First-principles data

Mg2Sn3O8 [P63mc], (10-13) surface by r²SCAN (remark: may be polar) -> specific surface energy 1.25 J/m2
Zn4BeS5 [I-4] by r²SCAN -> shear elastic modulus 41 GPa, E-modulus 105 GPa
monoclinic GaSiO3 [C2/c] by r2SCAN+rVV10 -> theoretical density 4.38 g/cc, energy above the convex hull of competing phases 178 meV/atom, cohesive energy 5.65 eV atom⁻¹
(11-21)-oriented hexagonal ScMgIn surface [P-62m] by r²SCAN -> specific surface energy 1.07 J/m2